Simulation summary

* NdTl (space group Pm-3m): r2SCAN phonon cutoff frequency 136 cm^-1, first moment of the normalized phonon density of states 73 cm^-1, equivalent Debye temperature for the first phonon frequency moment 140 K, widest gap in the phonon density of states 0 cm^-1, E_ZPE 13.6 meV per atom, specific heat at constant volume at 298 K 0.141 J/(g K)